Simulation summary

At the ωB97M-V//r2SCAN+rVV10 level, MoO2Cl2 adsorbed on a full inhibitor layer of (dimethylamino)trimethylsilane (bound by SiMe3(NMe2) + F* → C2H6N* + SiC3H9F; 2.5 per nm²) on amorphous HfO₂ surface with 6.7 F atoms per nm² (supercell area of 1.19 nm²) (remark: not checked against measurements; includes a rearrangement of the surface; one patch of a glass that a learned potential made; the slab has a lower form) shows an E_ads of the molecule (negative = bound) of -1.29 eV. According to transition-state theory on HSE06-D3(BJ)//r2SCAN+rVV10, the reaction O-H* + Y(MeCp)3 → O-Y(MeCp)2* + MeCpH (Y(MeCp)3 = tris(methylcyclopentadienyl)yttrium) at a full inhibitor layer of (dimethylamino)trimethylsilane (bound by SiMe3(NMe2) + H* → SiC3H9* + C2H7N; 2.8 per nm²) on a-SiO₂ (4.1 OH/nm²) (in-plane cell area 1.45 nm², pressure of the gas 10 Pa) (remark: not checked against measurements; a spectator ligand has slipped on or left its metal; one patch of a glass that a learned potential made; the slab has a lower form; with estimated vibrations) has an Arrhenius activation energy for reaction from the adsorbed state (250 °C) of 3.33 eV, a log10 of the forward rate constant from the adsorbed state (s⁻¹) at 250 °C of -20.4 and a log10 of the reactive uptake coefficient at 250 °C of -31.9. According to transition-state theory on r2SCAN+rVV10, H2 adsorbed on β-Si3N4(0001) with 6.0 OH and 6.0 NH per nm², carrying the product of O-H* + MoCp2H2 → O-MoH(C5H5)2* + H2 (in-plane cell area 1.50 nm², pressure of the gas 10 Pa) (remark: not checked against measurements; the slab has a lower form) has a log10 of the equilibrium site occupancy (fraction of sites) by the intact molecule at 250 °C, neglecting reactions of -7.5. According to r2SCAN+rVV10, the reaction [C8H18O3P]* + Mo(CO)6 → [C8H18O3P]Mo(CO)5* + CO at a full inhibitor layer of octylphosphonic acid (bound by OctPO3H2 → PC8H18O3* + ½ H2; 5.0 per nm²), less one molecule per cell, on pristine TiN(100) (supercell area of 1.78 nm²) (remark: not checked against measurements; from a constrained structure, not a true saddle) has a TS energy relative to separated reactants of 3.04 eV and an activation energy from the adsorbed state of 3.64 eV. According to transition-state theory on optB88-vdW//r2SCAN+rVV10, the reaction C4H12NOSi* + H* → C4H13NOSi at a full inhibitor layer of bis(dimethylamino)dimethylsilane (bound by SiMe2(NMe2)2 + H* → SiC4H12N* + C2H7N; 2.0 per nm²) on a-MoO₃ surface (4.1 OH nm⁻²) representing the native oxide of molybdenum (supercell area of 1.46 nm²) (remark: r2SCAN+rVV10 missed its lab check on layers' densities and losses; one patch of a glass that a learned potential made) has a log10(r_net / s⁻¹) per site at 150 °C, competing reactions neglected of -6.5, a log10(r_net / s⁻¹) per site at 250 °C, competing reactions neglected of -1.8, a log10(r_net / s⁻¹) per site at 350 °C, competing reactions neglected of 0.9 and a log10(r_net / s⁻¹) per site at 450 °C, competing reactions neglected of 2.7. According to transition-state theory on optB88-vdW//r2SCAN+rVV10, the reaction Ru(dmbd)(CO)3 → Ru(dmbd)(CO)2* + CO* (Ru(dmbd)(CO)3 = tricarbonyl(2,3-dimethylbutadiene)ruthenium) on pristine NiAl(110) (in-plane cell area 0.92 nm², pressure of the gas 10 Pa) (remark: r2SCAN+rVV10 missed its lab check on sticking probabilities; a higher saddle may lie on the way; the adsorbed molecule has a nearly broken bond) has an Arrhenius activation energy for reaction from the adsorbed state (250 °C) of 0.01 eV, a log10 of the forward rate constant from the adsorbed state (s⁻¹) at 250 °C of 12.4 and a log10 of the one-way (forward) rate per site in s⁻¹ at 250 °C, with no reverse reaction of 4.1. According to r2SCAN+rVV10, tricarbonyl(1,3-cyclohexadiene)ruthenium adsorbed on a full inhibitor layer of aniline (bound by aniline → C6H6N* + ½ H2; 5.4 per nm²), less one molecule per cell, on Cu(111) (clean surface) (supercell area of 1.48 nm²) has a shortest distance from the molecule's C to an inhibitor's H of 2.67 angstrom, a z-position of the precursor Ru relative to the top heavy atom of the undisturbed layer of 3.9 angstrom and a net molecular charge in the adsorbed state (Bader partitioning) of -0.01 e. According to transition-state theory on rev-vdW-DF2//r2SCAN+rVV10, the reaction O-H* + MoCl5 → O-MoCl4* + HCl on hydroxylated rutile SnO2(110), with 4.7 terminal OH and 4.7 bridging OH per nm² (1.29 nm² cell, gas at 10 Pa) (remark: this method missed its lab check on sticking probabilities; includes a surface proton's move; other bonds change too; sensitive to the slab's thickness; the saddle may be that of another motion) has a log10(r_net / s⁻¹) per site at 150 °C, competing reactions neglected of 4.1, a log10(r_net / s⁻¹) per site at 250 °C, competing reactions neglected of 4.1, a log10(r_net / s⁻¹) per site at 350 °C, competing reactions neglected of 4.1 and a log10(r_net / s⁻¹) per site at 450 °C, competing reactions neglected of 4.1. According to transition-state theory on optB88-vdW//r2SCAN+rVV10, the reaction Mo(CO)6 → Mo(CO)5* + CO* at a full inhibitor layer of 3-hexyne (bound by hexyne → C6H9* + ½ H2; 3.3 per nm²) on Mo(110) (clean surface) (in-plane cell area 1.54 nm², pressure of the gas 10 Pa) (remark: not checked against measurements; an unconfirmed saddle; with estimated vibrations) has an Arrhenius activation energy for reaction from the adsorbed state (250 °C) of 1.89 eV, a log10 of the forward rate constant from the adsorbed state (s⁻¹) at 250 °C of -9.3, a log10 of the reverse rate constant in s⁻¹ at 250 °C of -9.8 and a log10 of the reactive uptake coefficient at 250 °C of -21.1. At the transition-state theory on optB88-vdW//r2SCAN+rVV10 level, the reaction Ru(EtCp)2 → C14H17Ru* + H* (by C-H scission; Ru(EtCp)2 = bis(ethylcyclopentadienyl)ruthenium) at a full inhibitor layer of aniline (bound by aniline → C6H6N* + ½ H2; 2.7 per nm²) on W(110) (clean surface) (in-plane cell area 1.48 nm², pressure of the gas 10 Pa) (remark: not checked against measurements; the inhibitors move aside, over an unknown barrier; with estimated vibrations) shows an Arrhenius activation energy for reaction from the adsorbed state (250 °C) of 1.52 eV, a log10 of the forward rate constant from the adsorbed state (s⁻¹) at 250 °C of -2.0, a log10 of the reverse rate constant in s⁻¹ at 250 °C of 3.7 and a log10 of the reactive uptake coefficient at 250 °C of -10.0. According to transition-state theory on rev-vdW-DF2//r2SCAN+rVV10, the reaction MoO2Cl2 → MoO2Cl* + Cl* at a full inhibitor layer of aniline (bound by aniline → C6H6N* + ½ H2; 4.0 per nm²) on O-precovered Ru(0001) (θ = 0.25 ML, hcp hollows, 2×2 structure) (in-plane cell area 1.76 nm², pressure of the gas 10 Pa) (remark: not checked against measurements; from a constrained structure, not a true saddle; the inhibitors move aside, over an unknown barrier; the top may be a constrained point on the way into the layer; with estimated vibrations) has an Arrhenius activation energy for reaction from the adsorbed state (400 °C) of 1.39 eV, a log10 of the forward rate constant from the adsorbed state (s⁻¹) at 400 °C of 2.1, a log10 of the reverse rate constant in s⁻¹ at 400 °C of 9.2 and a log10 of the one-way (forward) rate per site in s⁻¹ at 400 °C, with no reverse reaction of -7.0. According to optB88-vdW//r2SCAN+rVV10, the reaction C3H9OSi* + H* → C3H10OSi at a full inhibitor layer of (dimethylamino)trimethylsilane (bound by SiMe3(NMe2) + H* → SiC3H9* + C2H7N; 2.8 per nm²) on wz-CoO(0001) with 5.7 bridging OH nm⁻², as a model of the native oxide on cobalt (supercell area of 1.40 nm²) (remark: r2SCAN+rVV10 missed its lab check on layers' densities and losses; this method nearly closes the oxide's gap) has a reaction energy ΔE, products in the adsorbed state of 0.92 eV, a reaction energy with products at infinite separation of 2.08 eV and a desorption energy of the gaseous by-product of 1.16 eV.